First-principles data

When Hf3Se4 in P63/mmc is calculated with r²SCAN+rVV10, the ratio of the two largest principal plasma energies (smaller/larger) is 1, the solar absorptivity of a planar surface is 59 %, the daylight transmittance at a film thickness of 10 nm is 45 %, the plasmonic figure of merit −ε′/ε″ at 633 nm is 0.00, the reflectivity R(λ = 633 nm) is 30 % and the reflectance contrast between polarisations at 633 nm is 1 points.
We ran r²SCAN+U on a (20-25) slab of 9R-barium manganese trioxide and found that its E_surf is 1.04 J m⁻².
We ran DFT (r2SCAN) on MnCoGe2 in P21 and found that its magnetic moment is 0.00 μB/atom.
We ran r²SCAN+U on BaMo2O4 in Pnma and found that its G-modulus is 68 GPa and its modulus of elasticity in tension is 179 GPa.
We ran HSE06+D3 on BaSnSeS2 in Pnma and found that its calculated E_gap is 1.05 eV.
We ran r²SCAN+U on LuCu6Ta7O22 in P-1 and found that its calculated E_gap is 2.20 eV.
When BiSn4PTe4 in I4 (temperature: 300) is calculated with PET-OMat, anharmonic (SCPH), on a structure that the potential relaxed and DFT didn't, the MLIP-based SCPH lowest static phonon frequency of the superlattice at 300 K is 20 cm-1, the static frequency of the softest cell-doubling mode at 300 K (SCPH, machine-learned potential) is 25 cm-1, the anharmonicity score σ^A with quantum zero-point fluctuations at 300 K from SCPH using an MLIP is 0.35, the SCPH phonon free energy at 300 K using a machine learning interatomic potential is -77.9 meV atom⁻¹, the dynamical stabilization temperature (SCPH, machine-learned potential) is 0.0 K and the anharmonicity measure σ^A at 300 K without zero-point motion (SCPH, machine-learned potential) is 0.34.
When a (001) slab of MoTe3O9 in P21 is calculated with r²SCAN+rVV10, the ionization potential is 6.42 eV.
We ran Boltzmann equation in PET-MAD, on a structure that the potential relaxed and DFT didn't on BaLa2Si2O8 in P3 (temperature: 300) and found that its average lattice thermal conductivity at 300 K from the Boltzmann transport equation with a machine-learned potential is 0.66 W m⁻¹ K⁻¹, its lattice thermal conductivity along the most conductive direction at 300 K from the Boltzmann transport equation with a machine-learned potential is 0.86 W m⁻¹ K⁻¹, its phonon thermal conductivity κ_ph in the direction where it is lowest, from the Boltzmann equation with an ML potential at 300 K is 0.56 W m⁻¹ K⁻¹, its ratio of κ_L along the most conductive direction to that along the least conductive at 300 K (Boltzmann transport, ML interatomic potential) is 1.54, its average lattice thermal conductivity without isotope scattering at 300 K from the Boltzmann transport equation with a machine-learned interatomic potential is 0.66 W m⁻¹ K⁻¹ and its average fractional linewidth Γ/ω at T = 300 K from the phonon BTE with an ML potential is 7.23 %.
Measurements on TeO2 (amorphous) find an optical gap of 3.79 eV (bulk glass). When tellurium(IV) oxide in Fdd2 is calculated with hybrid DFT (HSE06), the calculated E_gap is 4.66 eV.
We ran DFT (r2SCAN) on MnCrNbO6 in P42nm and found that its G-modulus is 115 GPa and its modulus of elasticity in tension is 297 GPa.
When nickel gallium oxide in Imma is calculated with r²SCAN+U, the G-modulus is 94 GPa and the modulus of elasticity in tension is 245 GPa.